DFT results

Crystal  System  Theory  Remark  ¹⁷O quadrupolar coupling constant C_Q [MHz]
reduced-density amorphous InGaZnO₄ (ρ = 5.24 g cm⁻³)  O atom (bonded to 2 In and 2 Zn; 3.41 Å from the defect) at an O vacancy (charge +2; the missing O was bonded to 2 In, 1 Ga and 1 Zn; nearest metals Zn at 1.9 Å, Ga at 2.0 Å, In at 2.3 Å, In at 3.1 Å and In at 3.6 Å)  HSE06 on r²SCAN geometries  such values missed their lab check; a learned potential made the glass; includes a lasting rearrangement of the glass  -1.77